Simulation summary

gaseous ZnEt(OtBu), name: (tert-butoxo)(ethyl)zinc / G0W0@ωB97X-D3(BJ)//ωB97X-D3(BJ) (remark: not checked against measurements) / binding energy of occupied level 14, counted from the highest, with levels of like energy grouped: 16.8 eV / binding energy of occupied level 15, counted from the highest, with levels of like energy grouped: 16.9 eV / binding energy of occupied level 16, counted from the highest, with levels of like energy grouped: 18.3 eV / binding energy of occupied level 17, counted from the highest, with levels of like energy grouped: 20.2 eV / binding energy of occupied level 18, counted from the highest, with levels of like energy grouped: 22.3 eV / binding energy of occupied level 19, counted from the highest, with levels of like energy grouped: 23.9 eV
amorphous In-Zn oxide (In:Zn = 1:3), In atom (bonded to 4 O; 3.94 Å from the defect) at an O vacancy holding one H (charge +1; as H on metal; the missing O was bonded to 1 In and 3 Zn; nearest metals Zn at 1.8 Å, Zn at 2.0 Å, In at 2.4 Å, Zn at 2.5 Å and Zn at 3.0 Å) / LAK on r2SCAN geometries (remark: such values missed their lab check, which had only other elements; a learned potential made the glass) / ¹¹⁵In NMR quadrupolar coupling parameter C_Q: -183 MHz